Calculated properties

gaseous TiPhCl3, name: trichloro(phenyl)titanium / ωB97M-V//ωB97X-D3(BJ) / C 2p character of the vertically ionized orbital: 90 % / Cl 3p character of the vertically ionized orbital: 6 % / root-mean-square (RMS) radius of the orbital from which the electron is removed in vertical ionization: 2.0 angstrom
bare Ir(111) surface, C atom (in CO; bonded to O, and to Ir of the surface) of reacted COS (split into CO (on Ir) and S (on Ir)), adsorbate coverage of 0.98 per nm² / PBEsol ΔSCF on r²SCAN+rVV10 geometries (remark: its lab check passed, but had no case like this; other products may be lower) / binding energy Eb of the carbon 1s level with respect to the Fermi energy after calibration to one experimental line: 286.15 eV
the gas-phase reaction WI2 → WI + I / a collision-limit estimate on ωB97M(2)//PBE0-D3(BJ) (remark: not checked against measurements) / log10 of an upper bound on the high-pressure rate constant in s⁻¹ at 200 °C: -19.1 / log10 of an upper bound on the high-pressure rate constant in s⁻¹ at 300 °C: -13.1 / log10 of an upper bound on the high-pressure rate constant in s⁻¹ at 400 °C: -8.8
reaction W((CH3)3CN)2* → W(CH3C(CH2)(CH3)N)((CH3)3CN)* + H* on W(110) / harmonic transition-state theory on rev-vdW-DF2 (remark: this method missed its lab check on barriers; a ligand is bound by another atom than usual) / log₁₀(k_−1/s⁻¹), reverse step, per site with θ = 1 for each reacting adsorbate, T = 300 °C: 0.7